{"formula": "CdInSbTe", "sg": "R3m, no. 160", "case": "(011̄8) face", "xc": "HSE06, as a correction to r²SCAN+rVV10", "ionisation energy by HSE06 [eV]": 5.17, "electron affinity by HSE06 [eV]": 4.36}
{"formula": "samarium manganese titanium oxide Sm₂MnTiO₆", "sg": "P2₁/c, no. 14", "case": "(010) face", "xc": "HSE06, as a correction to r²SCAN+U+rVV10", "remark": "4f levels left out", "ionisation energy by HSE06 [eV]": 5.40, "electron affinity by HSE06 at the most stable face [eV]": 2.35}
{"formula": "samarium thulium oxide Sm₃TmO₆", "sg": "Ia3̄, no. 206", "case": "(110) face", "xc": "HSE06, as a correction to r²SCAN", "remark": "from the mean of two faces 0.6 eV apart; 4f levels left out", "ionisation energy by HSE06 [eV]": 5.68, "electron affinity by HSE06 [eV]": 0.61}
{"formula": "wadeite-type K₂TiSi₃O₉", "case": "(101̄0) face", "xc": "HSE06, as a correction to r²SCAN+rVV10", "ionisation energy by HSE06 [eV]": 7.63, "electron affinity by HSE06 [eV]": 2.39}
{"formula": "calcium vanadium oxide Ca₂V₃O₈", "sg": "C2/m, no. 12", "case": "(311̄) face", "xc": "HSE06, as a correction to r²SCAN+rVV10", "ionisation energy by HSE06 [eV]": 6.29, "electron affinity by HSE06 [eV]": 3.87}
{"formula": "SiAs₄Se₈", "sg": "F4̄3m, no. 216", "case": "(100) face", "xc": "HSE06, as a correction to r²SCAN+rVV10", "ionisation energy by HSE06 [eV]": 5.27, "electron affinity by HSE06 [eV]": 4.23}
{"formula": "CdGa₂Se₂S₂", "sg": "C2, no. 5", "case": "(100) face", "xc": "HSE06, as a correction to r²SCAN+rVV10", "ionisation energy by HSE06 [eV]": 7.31, "electron affinity by HSE06 at the most stable face [eV]": 4.45}
{"formula": "Al₃AsTe₃", "sg": "Cm, no. 8", "case": "(001) face", "xc": "HSE06, as a correction to r²SCAN+rVV10", "remark": "from the mean of two faces 0.4 eV apart", "ionisation energy by HSE06 [eV]": 5.28, "electron affinity by HSE06 at the most stable face [eV]": 4.08}
{"formula": "BiCrO3", "sg": "Pnma", "case": "(100) surface", "xc": "HSE06, as a correction to r²SCAN+rVV10", "remark": "about 0.7 eV less on a face of like energy", "ionisation energy by HSE06 [eV]": 5.78, "electron affinity by HSE06 at the most stable face [eV]": 2.48}
{"formula": "AgZnGaSe3", "sg": "Cm", "case": "(010) surface", "xc": "HSE06, as a correction to r²SCAN+rVV10", "ionisation energy by HSE06 [eV]": 5.62, "electron affinity by HSE06 at the most stable face [eV]": 4.42}
{"formula": "Tl2ZrBr6", "sg": "R-3", "case": "(0001) surface", "xc": "HSE06, as a correction to r²SCAN+rVV10", "ionisation energy by HSE06 [eV]": 7.30, "electron affinity by HSE06 [eV]": 3.74}
{"formula": "Bi₂AsS₂", "sg": "C2/m, no. 12", "case": "(201̄) face, against: CdTe", "xc": "HSE06, as a correction to r²SCAN+rVV10", "ionisation energy by HSE06 [eV]": 4.25, "electron affinity by HSE06 [eV]": 3.64}
{"formula": "CaSnF6", "sg": "R-3", "case": "(01-12) surface, atoms: as cut", "xc": "HSE06, as a correction to r²SCAN+rVV10", "ionisation energy by HSE06 [eV]": 12.05, "electron affinity by HSE06 [eV]": 3.93}
{"formula": "zircon-type ScAsO₄", "case": "(100) face", "xc": "HSE06, as a correction to r²SCAN+rVV10", "ionisation energy by HSE06 [eV]": 9.25, "electron affinity by HSE06 [eV]": 3.23}
{"formula": "CdS", "sg": "P63mc", "case": "(11-20) surface", "xc": "HSE06, as a correction to r²SCAN+rVV10", "ionisation energy by HSE06 [eV]": 6.69, "electron affinity by HSE06 at the most stable face [eV]": 4.53, "experimental value": "CdS (phase not stated): ionisation energy = 7.26 eV (photothreshold); CdS (wurtzite, P63mc): electron affinity = 4.73 eV"}
{"formula": "olivine LiCoAsO₄", "case": "(010) face", "xc": "HSE06, as a correction to r²SCAN+rVV10", "ionisation energy by HSE06 [eV]": 6.78, "electron affinity by HSE06 [eV]": 2.79}
{"formula": "terbium copper telluride TbCuTe₂", "sg": "P3m1, no. 156", "case": "(101̄2) face", "xc": "HSE06, as a correction to r²SCAN+rVV10", "remark": "a learned potential puts a cut that couldn't be used 0.11 J/m² lower; 4f levels left out", "ionisation energy by HSE06 [eV]": 4.95, "electron affinity by HSE06 [eV]": 3.87}
{"formula": "magnesium zirconium nitride MgZrN₂", "sg": "I4₁/amd, no. 141", "case": "(001) face", "xc": "HSE06, as a correction to r²SCAN+rVV10", "ionisation energy by HSE06 [eV]": 4.77, "electron affinity by HSE06 [eV]": 3.24}
{"formula": "AgTaO3", "sg": "C2/m", "case": "(001) surface", "xc": "HSE06, as a correction to r²SCAN+rVV10", "remark": "about 1.4 eV more on a face of like energy", "ionisation energy by HSE06 [eV]": 6.48, "electron affinity by HSE06 at the most stable face [eV]": 3.24}
{"formula": "LiCdAsO4", "sg": "Pnma", "case": "(201) surface", "xc": "HSE06, as a correction to r²SCAN+rVV10", "remark": "about 0.5 eV less on a face of like energy", "ionisation energy by HSE06 [eV]": 7.81, "electron affinity by HSE06 at the most stable face [eV]": 3.52}
{"formula": "cesium yttrium zinc telluride CsYZnTe₃", "sg": "Cmcm, no. 63", "case": "(010) face", "xc": "HSE06, as a correction to r²SCAN+rVV10", "ionisation energy by HSE06 [eV]": 2.91, "electron affinity by HSE06 at the most stable face [eV]": 0.93}
{"formula": "hübnerite (MnWO₄)", "case": "(010) face", "xc": "HSE06, as a correction to r²SCAN+rVV10", "ionisation energy by HSE06 [eV]": 6.26, "electron affinity by HSE06 at the most stable face [eV]": 3.20}
{"formula": "ordered Cd₀.₅Zn₀.₅Se₀.₅S₀.₅", "sg": "R3m, no. 160", "case": "(112̄0) face", "xc": "HSE06, as a correction to r²SCAN+rVV10", "ionisation energy by HSE06 [eV]": 6.45, "electron affinity by HSE06 at the most stable face [eV]": 4.16}
{"formula": "ZnNiSi₂O₆", "sg": "C2/c, no. 15", "case": "(010) face", "xc": "HSE06, as a correction to r²SCAN+rVV10", "remark": "about 0.6 eV more on a face of like energy", "ionisation energy by HSE06 [eV]": 7.90, "electron affinity by HSE06 at the most stable face [eV]": 2.66}